r²SCAN+rVV10 predicts that Au substituting for Rh in IrRh3 in Pm-3m (1 in 24) (remark: doubtful: it includes the strain energy of another functional's geometry) has an energy of substitution of 0.91 eV.

PBEsol predicts that the (100) surface of CaPdPtGe2 in I-4m2 (4.3 Å film) has a density of states N(E) averaged over approximately EF ± 0.2 eV of 0.652 states/eV per atom.

PBEsol predicts that Cd_Bi in MnBi2S4 in I41/amd (sublattice concentration 1/8) has an a-axis lattice constant of 7.785 Å, a cell parameter along the c axis of 11.02 Å, an avg. dopant–NN distance (6 neighbors) of 2.692 Å and a change in average atomic volume of -2.600 %.

r²SCAN predicts that Rb2AgRhCl6 (1 1 0) in Fm-3m (14.0 Å thick film) has a mean nearest-neighbour distance of 2.603 Å, a film thickness t from the outermost nuclear positions of 13.93 Å and a shortest interatomic distance of 2.310 Å.